PET-OMat-S (machine-learned potential) gives InGaAsBi (R3m) a cell volume per atom of 31.6 Å^3/atom.

PBEsol+D3(BJ) predicts that a neutral O monovacancy in stishovite (SiO2) (24-atom cell, Si-rich growth conditions) (remark: doubtful: it includes the strain energy of another functional's geometry) has a defect formation enthalpy ΔHf of 2.42 eV.

MACE-MPA-0 (machine-learned potential) gives a neutral Ga monovacancy in LiGaSe2 (R3m) (28-atom simulation cell, with respect to the elemental phases) a defect formation enthalpy ΔHf of 2.95 eV.

PET-OMAD-S (machine-learned potential) predicts that a neutral interstitial Li atom in ordered Sn0.125Si0.375Ge0.5 (P1) (32-atom simulation cell, with respect to the elemental phases) has a defect formation enthalpy ΔHf of -0.18 eV.